r²SCAN predicts that TiTaN2 (P4/mmm) (remark: metallic, and in good metals electrons carry most of the heat) has a bulk/shear modulus ratio of 1.86, a longitudinal wave velocity of 7.30 km s⁻¹, a vt of 4.08 km s⁻¹, a Debye velocity of 4.54 km s⁻¹, a Debye temperature TD of 626 K and a minimal lattice thermal conductivity (k_min) of 1.8 W m⁻¹ K⁻¹.